Computed values

According to HSE06 (relaxed in HSE06), nitrogen incorporated in place of oxygen in the amorphous InGaZnO₄ network (at the oxygen site bound to gallium at 1.83 and 1.85 Å and to zinc at 1.96 Å before defect formation) (remark: a learned potential made the glass; not checked against measurements, and a related check on crystals missed; one site in one model) has a correlation energy U of 0.80 eV.